GFN1-xTB (tight binding) gives B3N2P [Imm2] (biaxially strained by -1.5% in the (100) plane, cell otherwise fixed) a calculated minimum vertical band gap of 4.019 eV.